According to LDA, a sheet of Cl$_6$NiTi (R3, #146) (1L) (remark: doubtful) has a hole mass (harmonic mean over directions) of 2.448 m_e.

According to MACE-MPA-0 (machine-learned potential), a neutral Au-on-In antisite in AuAg9In2 (P4/mmm) (24-atom cell, from the pure elements) has a defect formation energy of 0.01 eV.